Task: estimate the HSE06 ΔSCF on r2SCAN+rVV10 geometries result for an N atom (bonded to 2 H and C, and to Hf of the surface; donating an H bond to O) of intact adsorbed aniline on clean m-HfO2(-111) (surface coverage 0.76 nm⁻²) (remark: not checked against measurements).
Answer: core-level N 1s binding-energy shift (relative to N bonded to 2 H and C in gaseous aniline) 0.19 eV